With r²SCAN, we obtain for Sn on C's site in B4C (Cm) (on the 2a site with 6 B neighbours at a mean 1.74 Å) (remark: this charge state isn't settled) a distance from the Sn atom to its nearest neighbour, B (charge +1) of 1.91 Å and a displacement of the Sn atom from the lattice site (charge +1) of 0.36 Å.